First-principles data

We ran GGA-PBEsol on the monoclinic Ga<sub>4</sub>NP<sub>2</sub>As (0 1 0) surface [Cm, No. 8] (5.6 Å slab) and found that its calculated band gap is 0.5 eV.

When a (1 0 0)-oriented surface of tetragonal lithium niobium tungsten oxide (LiNbWO<sub>6</sub>) [P-42<sub>1</sub>m, No. 113] (7.0 Å slab) is calculated with r2SCAN+rVV10, the ionization energy is 8.1 eV.